Relaxed structures from a DFT study of Si on C's site next to interstitial H in C (Fd-3m)

They can include metastable forms and reference structures, such as a clean host or a free molecule. Learned potentials proposed many of the starting structures, and made any amorphous part.

A periodic cell (C215HSi, charge -1), relaxed in HSE06:
217
Lattice="0 0 10.6793 0 -10.6793 0 10.6793 0 0" pbc="T T T"
C 4.118 -6.788 0.268
C 0.441 -10.239 0.445
C 4.006 -10.24 0.439
C 7.573 -10.243 0.444
C 2.223 -8.464 0.443
C 5.819 -8.489 0.429
C 9.341 -8.46 0.444
C 0.432 -6.679 0.445
C 7.57 -6.676 0.439
C 5.794 -4.893 0.443
C 9.342 -4.894 0.444
C 2.143 -4.812 0.362
C 0.429 -3.099 0.449
C 4.009 -3.102 0.445
C 7.569 -3.111 0.445
C 2.224 -1.333 0.444
C 5.79 -1.331 0.444
C 9.342 -1.333 0.445
C 3.112 -9.355 1.332
C 6.689 -9.359 1.328
C 10.217 -9.363 1.337
C 4.927 -7.597 1.297
C 8.454 -7.567 1.333
C 6.685 -5.782 1.332
C 10.228 -5.785 1.335
C 1.313 -3.983 1.327
C 8.456 -4.002 1.335
C 3.115 -2.218 1.335
C 6.693 -2.207 1.337
C 10.226 -2.217 1.334
C 1.332 -0.447 1.335
C 4.897 -0.444 1.333
C 8.457 -0.447 1.334
C 1.279 -7.603 1.351
Si 3.172 -5.842 1.392
C 4.933 -3.949 1.351
C 2.22 -10.24 2.226
C 5.788 -10.236 2.223
C 9.337 -10.243 2.225
C 0.41 -8.488 2.224
C 3.998 -8.477 2.218
C 7.566 -8.458 2.223
C 5.807 -6.668 2.218
C 9.339 -6.677 2.227
H 3.974 -6.644 2.194
C 0.432 -4.895 2.229
C 7.57 -4.889 2.226
C 2.225 -3.102 2.229
C 5.818 -3.08 2.224
C 9.343 -3.111 2.226
C 0.441 -1.333 2.226
C 4.007 -1.33 2.227
C 7.573 -1.327 2.225
C 2.048 -6.788 2.338
C 4.118 -4.718 2.338
C 1.323 -9.359 3.122
C 4.891 -9.349 3.111
C 8.451 -9.347 3.115
C 3.077 -7.597 3.147
C 6.679 -7.561 3.111
C 10.219 -7.572 3.122
C 8.454 -5.783 3.117
C 4.927 -5.747 3.147
C 6.689 -3.993 3.122
C 10.23 -4.003 3.117
C 1.333 -2.22 3.117
C 4.902 -2.209 3.122
C 8.458 -2.22 3.117
C 3.113 -0.444 3.117
C 6.678 -0.442 3.115
C 10.23 -0.448 3.117
C 1.279 -5.801 3.153
C 3.131 -3.949 3.153
C 0.438 -10.242 4.008
C 4.003 -10.236 4.008
C 7.563 -10.233 4.005
C 2.209 -8.489 4.039
C 5.78 -8.45 4
C 9.336 -8.458 4.008
C 0.41 -6.674 4.038
C 3.998 -6.668 4.027
C 7.566 -6.673 4.008
C 2.223 -4.893 4.014
C 5.819 -4.879 4.039
C 9.341 -4.894 4.01
C 0.445 -3.114 4.006
C 4.005 -3.08 4.038
C 7.572 -3.108 4.008
C 2.224 -1.331 4.01
C 5.788 -1.327 4.008
C 9.345 -1.335 4.006
C 3.108 -9.359 4.909
C 6.672 -9.342 4.892
C 10.23 -9.347 4.897
C 1.323 -7.572 4.909
C 4.891 -7.561 4.899
C 8.451 -7.565 4.897
C 3.112 -5.782 4.905
C 6.689 -5.778 4.909
C 10.217 -5.787 4.913
C 1.334 -4.004 4.899
C 4.902 -3.993 4.909
C 8.457 -4.002 4.898
C 3.118 -2.207 4.913
C 6.677 -2.221 4.897
C 10.234 -2.225 4.896
C 1.332 -0.447 4.898
C 4.895 -0.442 4.897
C 8.454 -0.444 4.895
C 2.224 -10.243 5.793
C 5.785 -10.233 5.783
C 9.343 -10.236 5.786
C 0.438 -8.458 5.792
C 4.003 -8.458 5.786
C 7.563 -8.455 5.783
C 2.22 -6.676 5.79
C 5.788 -6.673 5.786
C 9.337 -6.675 5.793
C 0.441 -4.895 5.789
C 4.006 -4.889 5.79
C 7.573 -4.894 5.793
C 2.225 -3.111 5.789
C 5.788 -3.108 5.792
C 9.346 -3.114 5.786
C 0.444 -1.336 5.786
C 4.005 -1.327 5.793
C 7.566 -1.333 5.786
C 1.332 -9.348 6.676
C 4.895 -9.347 6.671
C 8.454 -9.345 6.674
C 3.113 -7.567 6.674
C 6.678 -7.565 6.671
C 10.23 -7.567 6.677
C 1.332 -5.785 6.676
C 4.897 -5.783 6.674
C 8.457 -5.785 6.677
C 3.116 -4.002 6.676
C 6.679 -4.002 6.676
C 10.234 -4.004 6.676
C 1.334 -2.224 6.676
C 4.897 -2.22 6.677
C 8.456 -2.224 6.675
C 3.115 -0.447 6.677
C 6.676 -0.444 6.674
C 10.234 -0.446 6.675
C 0.444 -10.236 7.566
C 4.005 -10.243 7.556
C 7.566 -10.236 7.563
C 2.224 -8.46 7.561
C 5.788 -8.458 7.556
C 9.345 -8.456 7.564
C 0.441 -6.676 7.563
C 4.007 -6.677 7.559
C 7.573 -6.675 7.556
C 2.224 -4.894 7.562
C 5.79 -4.894 7.561
C 9.342 -4.895 7.562
C 0.444 -3.114 7.564
C 4.007 -3.111 7.563
C 7.566 -3.114 7.566
C 2.226 -1.333 7.562
C 5.787 -1.335 7.564
C 9.345 -1.335 7.565
C 3.118 -9.363 8.437
C 6.677 -9.347 8.45
C 1.333 -7.567 8.45
C 4.902 -7.572 8.438
C 8.458 -7.567 8.45
C 3.115 -5.785 8.448
C 6.693 -5.787 8.437
C 10.226 -5.784 8.446
C 1.333 -4.003 8.45
C 4.897 -4.003 8.45
C 3.114 -2.217 8.446
C 4.897 -0.448 8.45
C 10.234 -9.346 8.454
C 8.456 -4.004 8.454
C 6.676 -2.225 8.454
C 10.235 -2.225 8.455
C 1.334 -0.447 8.454
C 8.456 -0.446 8.453
C 2.225 -10.239 9.34
C 5.788 -10.242 9.337
C 9.346 -10.236 9.343
C 0.445 -8.456 9.344
C 4.005 -8.488 9.309
C 7.572 -8.458 9.337
C 2.225 -6.679 9.331
C 5.818 -6.674 9.309
C 9.343 -6.676 9.34
C 0.429 -4.899 9.328
C 4.009 -4.895 9.331
C 7.569 -4.895 9.34
C 2.229 -3.099 9.328
C 5.786 -3.114 9.344
C 9.344 -3.114 9.343
C 0.444 -1.335 9.343
C 4.007 -1.333 9.34
C 7.566 -1.336 9.343
C 4.902 -9.359 10.222
C 1.334 -9.349 10.233
C 8.457 -9.348 10.231
C 3.131 -7.603 10.179
C 6.689 -7.572 10.222
C 10.23 -7.567 10.232
C 1.313 -5.777 10.212
C 4.933 -5.801 10.179
C 8.456 -5.785 10.231
C 3.107 -3.983 10.212
C 6.679 -4.004 10.233
C 10.23 -4.003 10.233
C 1.333 -2.22 10.233
C 4.897 -2.22 10.232
C 8.456 -2.224 10.233
C 3.116 -0.447 10.231
C 6.679 -0.447 10.231
C 10.234 -0.447 10.233

A periodic cell (C215HSi, net moment 1 μB), relaxed in HSE06:
217
Lattice="0 0 10.6793 0 -10.6793 0 10.6793 0 0" pbc="T T T"
H 1.759 -5.36 0.029
C 0.441 -10.233 0.444
C 4.007 -10.228 0.448
C 7.569 -10.23 0.445
C 2.221 -8.455 0.442
C 5.785 -8.454 0.447
C 9.326 -8.473 0.439
C 0.397 -6.723 0.408
C 7.566 -6.679 0.444
C 9.344 -4.899 0.442
C 7.571 -3.113 0.448
C 5.821 -1.299 0.449
C 9.345 -1.334 0.447
C 4 -6.668 0.454
C 5.796 -4.892 0.45
C 0.452 -3.12 0.454
C 2.228 -1.323 0.45
C 4.143 -2.976 0.56
C 2.336 -4.783 0.817
C 3.115 -9.34 1.336
C 6.677 -9.341 1.337
C 10.231 -9.346 1.333
C 1.335 -7.562 1.323
C 4.893 -7.563 1.339
C 8.453 -7.568 1.333
C 6.68 -5.785 1.338
C 10.237 -5.784 1.323
C 8.459 -4.005 1.336
C 6.692 -2.215 1.344
C 10.236 -2.226 1.339
C 1.335 -0.439 1.338
C 4.905 -0.428 1.344
C 8.458 -0.442 1.337
C 3.158 -5.795 1.448
C 1.324 -3.961 1.448
C 4.944 -3.984 1.381
C 3.136 -2.176 1.381
C 2.226 -10.227 2.228
C 5.79 -10.225 2.23
C 9.346 -10.233 2.225
C 0.444 -8.451 2.22
C 4.005 -8.454 2.23
C 7.566 -8.453 2.225
C 5.79 -6.672 2.231
C 9.348 -6.675 2.22
C 7.571 -4.894 2.228
C 9.345 -3.115 2.23
C 0.448 -1.33 2.231
C 7.574 -1.329 2.23
C 2.231 -6.689 2.257
C 0.43 -4.889 2.257
C 4.052 -4.889 2.288
C 2.23 -3.067 2.288
C 5.819 -3.108 2.256
C 4.012 -1.3 2.256
C 1.334 -9.341 3.113
C 4.898 -9.34 3.119
C 8.455 -9.344 3.114
C 3.114 -7.576 3.131
C 6.678 -7.564 3.115
C 10.235 -7.564 3.111
C 1.333 -5.786 3.131
C 4.922 -5.781 3.147
C 8.458 -5.785 3.113
C 6.695 -4 3.132
C 10.223 -4.005 3.131
C 1.339 -2.197 3.147
C 4.905 -2.214 3.132
C 8.459 -2.222 3.119
C 3.119 -0.425 3.132
C 6.679 -0.441 3.119
C 10.234 -0.442 3.115
C 3.129 -3.99 3.15
C 0.444 -10.232 4.002
C 4.007 -10.225 4.013
C 7.566 -10.232 4.006
C 2.226 -8.46 4.01
C 5.787 -8.453 4.005
C 9.344 -8.455 4
C 0.443 -6.677 4.008
C 4.011 -6.676 4.015
C 7.567 -6.675 4.002
C 2.228 -4.892 4.018
C 5.803 -4.893 4.023
C 9.339 -4.894 4.01
C 0.443 -3.109 4.015
C 4.015 -3.104 4.025
C 7.574 -3.112 4.013
C 2.226 -1.317 4.023
C 5.791 -1.329 4.013
C 9.346 -1.333 4.005
C 3.115 -9.345 4.896
C 6.675 -9.345 4.895
C 10.232 -9.346 4.889
C 1.332 -7.569 4.893
C 4.898 -7.568 4.896
C 8.453 -7.567 4.889
C 3.117 -5.786 4.899
C 6.682 -5.785 4.898
C 10.23 -5.788 4.893
C 1.333 -4.003 4.899
C 4.903 -4.002 4.906
C 8.454 -4.005 4.896
C 3.118 -2.216 4.906
C 6.679 -2.222 4.9
C 10.231 -2.222 4.896
C 1.334 -0.438 4.898
C 4.898 -0.441 4.9
C 8.454 -0.445 4.895
C 2.223 -10.233 5.779
C 5.786 -10.234 5.787
C 9.342 -10.236 5.782
C 0.441 -8.461 5.777
C 4.005 -8.462 5.779
C 7.563 -8.457 5.782
C 2.223 -6.681 5.779
C 5.788 -6.678 5.782
C 9.338 -6.679 5.777
C 0.438 -4.896 5.779
C 4.008 -4.896 5.786
C 7.566 -4.896 5.779
C 2.223 -3.112 5.786
C 5.79 -3.113 5.79
C 9.337 -3.114 5.779
C 0.441 -1.332 5.782
C 4.007 -1.33 5.79
C 7.565 -1.334 5.787
C 1.331 -9.357 6.661
C 4.895 -9.347 6.674
C 8.451 -9.348 6.671
C 3.114 -7.583 6.657
C 6.672 -7.569 6.672
C 10.225 -7.574 6.66
C 1.328 -5.792 6.662
C 4.898 -5.791 6.667
C 8.442 -5.789 6.661
C 3.113 -4.007 6.671
C 6.684 -4.007 6.668
C 10.216 -4.006 6.657
C 1.328 -2.222 6.667
C 4.896 -2.224 6.678
C 8.452 -2.225 6.674
C 3.112 -0.435 6.668
C 6.674 -0.446 6.676
C 10.23 -0.448 6.672
C 2.219 -8.48 7.539
C 0.431 -6.689 7.539
C 4.001 -6.702 7.537
C 2.218 -4.901 7.548
C 5.803 -4.897 7.546
C 9.319 -4.901 7.539
C 0.417 -3.119 7.537
C 2.223 -1.316 7.546
C 0.439 -10.239 7.558
C 4.005 -10.234 7.564
C 7.562 -10.237 7.563
C 5.784 -8.46 7.562
C 9.338 -8.461 7.558
C 7.56 -6.681 7.558
C 4.002 -3.117 7.56
C 7.565 -3.115 7.564
C 5.784 -1.335 7.568
C 9.339 -1.336 7.562
C 10.225 -9.356 8.446
C 1.325 -7.611 8.408
C 8.443 -7.574 8.446
C 3.114 -5.828 8.41
C 10.188 -5.794 8.408
C 1.291 -4.006 8.41
C 4.92 -4.02 8.428
C 3.099 -2.199 8.428
C 3.111 -9.349 8.45
C 6.672 -9.348 8.452
C 4.895 -7.574 8.45
C 6.679 -5.791 8.451
C 8.45 -4.008 8.45
C 6.677 -2.225 8.456
C 10.225 -2.225 8.45
C 1.329 -0.441 8.451
C 4.895 -0.442 8.456
C 8.451 -0.448 8.452
C 4.093 -5.013 9.246
C 2.107 -3.027 9.246
C 2.222 -10.234 9.343
C 5.786 -10.231 9.346
C 9.334 -10.237 9.342
C 0.432 -8.476 9.33
C 4.001 -8.454 9.343
C 7.562 -8.464 9.342
C 2.197 -6.732 9.282
C 5.803 -6.699 9.347
C 9.322 -6.688 9.33
C 0.388 -4.923 9.282
C 7.565 -4.898 9.343
C 5.795 -3.112 9.35
C 9.344 -3.119 9.343
C 0.421 -1.316 9.347
C 4.007 -1.325 9.35
C 7.568 -1.334 9.346
C 1.127 -5.992 10.008
C 8.447 -9.352 10.232
C 1.33 -9.349 10.23
C 4.893 -9.341 10.235
C 3.099 -7.563 10.231
C 6.683 -7.577 10.233
C 10.194 -7.605 10.226
C 4.924 -5.817 10.227
C 8.45 -5.79 10.23
C 6.681 -4.004 10.237
C 10.236 -4.021 10.231
C 1.302 -2.196 10.227
C 8.458 -2.226 10.235
C 3.116 -0.439 10.237
C 6.691 -0.429 10.238
C 10.222 -0.437 10.233
Si 3.151 -3.968 10.25
C 4.947 -2.173 10.256

A periodic cell (C215HSi, charge +1), relaxed in HSE06:
217
Lattice="0 0 10.6793 0 -10.6793 0 10.6793 0 0" pbc="T T T"
C 9.237 -1.142 0.267
C 0.456 -10.22 0.446
C 3.991 -10.22 0.445
C 7.529 -10.191 0.428
C 2.225 -8.455 0.445
C 5.773 -8.444 0.441
C 9.344 -8.448 0.441
C 0.459 -6.688 0.447
C 3.993 -6.686 0.443
C 7.564 -6.677 0.443
C 2.235 -4.905 0.446
C 5.752 -4.928 0.432
C 0.475 -3.14 0.448
C 4.001 -3.115 0.445
Si 7.558 -3.118 0.446
C 2.229 -1.334 0.446
C 9.383 -4.932 0.459
C 5.745 -1.296 0.452
H 9.458 -1.823 1.173
C 3.109 -9.339 1.334
C 6.657 -9.323 1.333
C 10.237 -9.337 1.332
C 1.342 -7.571 1.335
C 4.889 -7.563 1.334
C 8.455 -7.565 1.335
C 3.118 -5.793 1.337
C 6.676 -5.792 1.334
C 10.262 -5.814 1.338
C 1.362 -4.029 1.348
C 4.888 -4.005 1.335
C 3.117 -2.225 1.338
C 1.343 -0.447 1.335
C 4.869 -0.419 1.333
C 8.409 -0.378 1.312
C 8.576 -4.109 1.445
C 6.565 -2.115 1.436
C 10.398 -2.371 1.481
C 2.225 -10.233 2.228
C 5.777 -10.221 2.226
C 9.345 -10.225 2.215
C 0.449 -8.455 2.226
C 4.003 -8.453 2.226
C 7.562 -8.45 2.224
C 2.231 -6.682 2.228
C 5.785 -6.676 2.226
C 9.351 -6.686 2.23
C 0.466 -4.918 2.24
C 4.007 -4.899 2.227
C 2.241 -3.123 2.235
C 3.998 -1.33 2.23
C 7.551 -1.299 2.245
C 7.58 -4.927 2.26
C 9.404 -3.186 2.315
C 5.752 -3.102 2.258
C 0.484 -1.344 2.258
C 1.335 -9.346 3.115
C 4.892 -9.34 3.117
C 8.454 -9.34 3.115
C 3.118 -7.567 3.117
C 6.674 -7.565 3.117
C 10.239 -7.57 3.118
C 1.348 -5.799 3.124
C 4.898 -5.786 3.116
C 8.458 -5.811 3.14
C 3.122 -4.011 3.123
C 6.677 -4.004 3.123
C 1.366 -2.236 3.146
C 4.874 -2.224 3.138
C 8.468 -2.228 3.129
C 10.233 -0.452 3.114
C 3.114 -0.443 3.119
C 6.676 -0.419 3.135
C 10.278 -4.044 3.178
C 0.446 -10.235 4.003
C 4.004 -10.232 4.006
C 7.564 -10.222 4.013
C 2.226 -8.457 4.006
C 5.783 -8.453 4.005
C 9.347 -8.456 4.005
C 0.45 -6.683 4.011
C 4.007 -6.676 4.005
C 7.566 -6.687 4.016
C 2.232 -4.901 4.012
C 5.786 -4.896 4.008
C 9.353 -4.917 4.032
C 0.469 -3.127 4.036
C 3.999 -3.114 4.02
C 7.567 -3.116 4.01
C 2.237 -1.335 4.019
C 5.782 -1.33 4.011
C 9.349 -1.336 4.011
C 3.115 -9.344 4.895
C 6.674 -9.338 4.896
C 10.235 -9.346 4.892
C 1.338 -7.569 4.897
C 4.895 -7.564 4.894
C 8.455 -7.57 4.898
C 3.119 -5.788 4.897
C 6.675 -5.787 4.897
C 10.241 -5.798 4.909
C 1.349 -4.012 4.911
C 4.895 -4.006 4.898
C 8.459 -4.009 4.901
C 3.117 -2.226 4.906
C 6.675 -2.222 4.896
C 10.242 -2.228 4.903
C 1.337 -0.445 4.896
C 4.893 -0.441 4.896
C 8.456 -0.441 4.896
C 2.225 -10.233 5.784
C 5.782 -10.23 5.781
C 9.346 -10.231 5.781
C 0.446 -8.456 5.784
C 4.004 -8.454 5.783
C 7.564 -8.452 5.78
C 2.227 -6.677 5.786
C 5.783 -6.676 5.782
C 9.347 -6.68 5.789
C 0.451 -4.901 5.792
C 4.005 -4.897 5.785
C 7.565 -4.896 5.785
C 2.23 -3.117 5.791
C 5.784 -3.114 5.783
C 9.348 -3.116 5.787
C 0.449 -1.334 5.785
C 4.005 -1.333 5.786
C 7.564 -1.332 5.781
C 1.336 -9.344 6.673
C 4.892 -9.343 6.671
C 8.453 -9.335 6.663
C 3.115 -7.565 6.674
C 6.674 -7.568 6.666
C 10.236 -7.564 6.674
C 1.337 -5.788 6.678
C 4.893 -5.787 6.67
C 8.455 -5.787 6.672
C 3.112 -4.006 6.672
C 6.673 -4.006 6.67
C 10.239 -4.006 6.674
C 1.342 -2.225 6.671
C 4.89 -2.223 6.669
C 8.455 -2.222 6.669
C 3.114 -0.443 6.673
C 6.67 -0.439 6.665
C 10.237 -0.44 6.668
C 7.56 -10.215 7.541
C 7.562 -6.683 7.549
C 9.347 -1.327 7.549
C 0.446 -10.231 7.56
C 4.001 -10.232 7.561
C 2.224 -8.454 7.563
C 5.78 -8.452 7.558
C 9.344 -8.448 7.556
C 0.446 -6.675 7.565
C 4.003 -6.675 7.562
C 2.225 -4.897 7.564
C 5.78 -4.898 7.554
C 9.346 -4.894 7.561
C 0.458 -3.113 7.553
C 3.993 -3.116 7.553
C 7.562 -3.112 7.555
C 2.226 -1.333 7.562
C 5.776 -1.33 7.552
C 6.669 -9.335 8.444
C 10.236 -9.331 8.441
C 4.89 -7.566 8.449
C 8.453 -7.561 8.446
C 6.674 -5.807 8.428
C 4.871 -4.005 8.43
C 8.453 -4.003 8.443
C 6.66 -2.221 8.431
C 10.257 -2.221 8.427
C 1.339 -0.44 8.45
C 4.888 -0.441 8.448
C 8.445 -0.413 8.414
C 3.113 -9.343 8.451
C 1.335 -7.564 8.453
C 3.111 -5.787 8.452
C 10.235 -5.783 8.455
C 1.338 -4.004 8.452
C 3.112 -2.224 8.451
C 2.225 -10.231 9.342
C 5.771 -10.222 9.334
C 9.336 -10.202 9.315
C 0.446 -8.452 9.341
C 3.999 -8.452 9.34
C 7.558 -8.443 9.334
C 2.223 -6.676 9.342
C 5.778 -6.68 9.337
C 9.346 -6.675 9.341
C 0.449 -4.894 9.344
C 3.996 -4.899 9.339
C 7.553 -4.928 9.307
C 2.226 -3.116 9.343
C 5.748 -3.125 9.307
C 9.377 -3.093 9.306
C 0.454 -1.332 9.335
C 3.999 -1.332 9.341
C 7.542 -1.287 9.28
C 6.57 -4.112 10.123
C 8.522 -2.099 10.089
C 1.34 -9.339 10.233
C 4.885 -9.336 10.23
C 8.446 -9.322 10.222
C 3.108 -7.568 10.233
C 6.669 -7.561 10.229
C 10.238 -7.565 10.232
C 1.339 -5.789 10.235
C 4.871 -5.807 10.233
C 8.455 -5.793 10.233
C 3.114 -4.007 10.234
C 10.24 -4.005 10.239
C 1.341 -2.221 10.236
C 4.883 -2.223 10.231
C 3.112 -0.441 10.232
C 6.654 -0.423 10.221
C 10.265 -0.396 10.209

A periodic cell (C215HSi, charge +1), relaxed in HSE06:
217
Lattice="0 0 10.6793 0 -10.6793 0 10.6793 0 0" pbc="T T T"
C 0.434 -10.232 0.447
C 4.003 -10.23 0.45
C 7.565 -10.23 0.447
C 5.786 -8.461 0.448
C 9.33 -8.464 0.447
C 7.562 -6.679 0.448
C 9.336 -4.898 0.447
C 0.431 -3.106 0.435
C 7.564 -3.114 0.449
C 2.219 -1.318 0.447
C 9.336 -1.332 0.445
C 2.216 -8.465 0.45
C 0.401 -6.715 0.45
C 4.007 -6.702 0.457
C 2.121 -5.052 0.545
C 5.792 -4.896 0.451
C 5.809 -1.306 0.452
C 4.125 -2.992 0.595
C 3.11 -9.347 1.341
C 6.674 -9.345 1.34
C 10.225 -9.348 1.339
C 1.322 -7.584 1.345
C 4.897 -7.577 1.343
C 8.449 -7.568 1.338
C 6.675 -5.788 1.34
C 10.22 -5.793 1.337
C 1.324 -3.988 1.342
C 8.451 -4.006 1.338
C 6.682 -2.221 1.344
C 10.227 -2.223 1.337
C 1.327 -0.439 1.339
C 4.898 -0.432 1.345
C 8.451 -0.444 1.339
C 3.104 -5.853 1.407
C 4.931 -3.999 1.383
C 3.127 -2.174 1.385
C 2.219 -10.232 2.232
C 5.786 -10.23 2.232
C 9.339 -10.237 2.228
C 0.434 -8.464 2.232
C 4.002 -8.463 2.234
C 7.561 -8.455 2.229
C 5.783 -6.678 2.23
C 9.336 -6.679 2.23
C 0.436 -4.901 2.23
C 4.003 -4.899 2.245
C 7.565 -4.896 2.231
C 2.231 -3.106 2.235
C 9.34 -3.115 2.226
C 0.44 -1.334 2.226
C 7.566 -1.333 2.231
C 2.216 -6.715 2.265
C 5.809 -3.116 2.258
C 4.005 -1.302 2.259
C 1.327 -9.348 3.121
C 4.894 -9.345 3.122
C 8.45 -9.346 3.118
C 3.11 -7.586 3.136
C 6.672 -7.567 3.119
C 10.227 -7.568 3.118
C 1.329 -5.793 3.126
C 4.894 -5.791 3.125
C 8.451 -5.788 3.118
C 3.112 -4.006 3.125
C 6.685 -4.005 3.132
C 10.229 -4.005 3.116
C 1.33 -2.223 3.118
C 4.897 -2.219 3.13
C 8.453 -2.225 3.118
C 3.113 -0.43 3.133
C 6.673 -0.444 3.119
C 10.229 -0.446 3.117
C 0.438 -10.237 4.007
C 4.001 -10.228 4.015
C 7.561 -10.235 4.008
C 2.219 -8.464 4.016
C 5.782 -8.456 4.008
C 9.338 -8.457 4.007
C 0.436 -6.679 4.009
C 4.001 -6.682 4.013
C 7.561 -6.677 4.007
C 2.219 -4.898 4.01
C 5.785 -4.897 4.011
C 9.341 -4.897 4.005
C 0.44 -3.115 4.005
C 4.004 -3.113 4.012
C 7.568 -3.116 4.012
C 2.221 -1.332 4.009
C 5.785 -1.332 4.013
C 9.34 -1.335 4.005
C 3.11 -9.346 4.899
C 6.671 -9.346 4.897
C 10.228 -9.346 4.896
C 1.328 -7.568 4.897
C 4.892 -7.569 4.898
C 8.449 -7.567 4.896
C 3.11 -5.788 4.897
C 6.673 -5.788 4.896
C 10.228 -5.788 4.895
C 1.328 -4.006 4.894
C 4.893 -4.006 4.897
C 8.454 -4.006 4.892
C 3.11 -2.223 4.896
C 6.674 -2.224 4.897
C 10.227 -2.225 4.892
C 1.328 -0.444 4.895
C 4.893 -0.443 4.899
C 8.45 -0.445 4.896
C 2.219 -10.23 5.78
C 5.781 -10.235 5.787
C 9.338 -10.235 5.784
C 0.438 -8.456 5.785
C 4 -8.461 5.783
C 7.56 -8.456 5.786
C 2.219 -6.679 5.783
C 5.783 -6.679 5.783
C 9.339 -6.677 5.785
C 0.435 -4.896 5.781
C 4.002 -4.897 5.783
C 7.567 -4.896 5.779
C 2.217 -3.114 5.781
C 5.784 -3.115 5.783
C 9.334 -3.116 5.778
C 0.436 -1.333 5.78
C 4 -1.331 5.783
C 7.56 -1.334 5.786
C 1.327 -9.345 6.671
C 4.891 -9.346 6.675
C 8.448 -9.346 6.674
C 3.11 -7.577 6.665
C 6.671 -7.567 6.675
C 10.227 -7.567 6.673
C 1.326 -5.788 6.67
C 4.894 -5.79 6.667
C 8.45 -5.788 6.672
C 3.108 -4.005 6.668
C 6.683 -4.006 6.662
C 10.214 -4.005 6.66
C 1.323 -2.221 6.663
C 4.892 -2.222 6.67
C 8.448 -2.224 6.672
C 3.108 -0.432 6.662
C 6.67 -0.445 6.675
C 10.226 -0.444 6.672
C 3.999 -6.699 7.543
C 5.806 -4.897 7.54
C 0.409 -3.116 7.537
C 2.215 -1.306 7.536
C 0.434 -10.23 7.56
C 4 -10.232 7.562
C 7.558 -10.235 7.564
C 2.218 -8.461 7.56
C 5.782 -8.459 7.564
C 9.337 -8.456 7.563
C 0.437 -6.678 7.563
C 7.562 -6.679 7.562
C 2.215 -4.896 7.553
C 9.334 -4.897 7.56
C 4 -3.112 7.55
C 7.563 -3.115 7.561
C 5.78 -1.334 7.565
C 9.333 -1.332 7.56
C 1.323 -7.577 8.448
C 3.115 -5.819 8.418
C 1.283 -4 8.414
C 4.931 -4.011 8.415
C 3.094 -2.181 8.412
C 10.215 -2.219 8.448
C 1.322 -0.432 8.448
C 3.109 -9.346 8.453
C 6.671 -9.346 8.454
C 10.224 -9.345 8.452
C 4.893 -7.575 8.453
C 8.448 -7.569 8.453
C 6.679 -5.79 8.451
C 10.22 -5.791 8.451
C 8.448 -4.006 8.453
C 6.675 -2.222 8.453
C 4.892 -0.441 8.453
C 8.447 -0.443 8.453
C 4.106 -4.995 9.239
C 2.071 -2.992 9.22
C 2.216 -10.23 9.343
C 5.783 -10.232 9.346
C 9.33 -10.228 9.344
C 0.432 -8.463 9.344
C 4.002 -8.461 9.344
C 7.562 -8.461 9.345
C 2.209 -6.702 9.339
C 5.802 -6.699 9.346
C 9.332 -6.682 9.344
C 0.421 -4.899 9.343
C 7.563 -4.897 9.344
C 5.795 -3.112 9.346
C 9.334 -3.113 9.342
C 0.407 -1.302 9.341
C 4 -1.319 9.346
C 7.563 -1.331 9.345
C 1.325 -9.347 10.235
C 4.893 -9.346 10.237
C 8.446 -9.346 10.236
C 3.108 -7.581 10.238
C 6.681 -7.577 10.235
C 10.209 -7.586 10.236
C 1.26 -5.853 10.241
C 4.928 -5.819 10.231
C 8.448 -5.788 10.235
C 6.678 -4.005 10.237
C 10.221 -4.006 10.233
Si 3.176 -3.844 10.169
C 1.281 -2.174 10.219
C 8.449 -2.223 10.235
C 3.109 -0.435 10.236
C 6.684 -0.432 10.238
C 10.212 -0.43 10.233
C 4.934 -2.181 10.251
H 2.903 -5.247 10.443
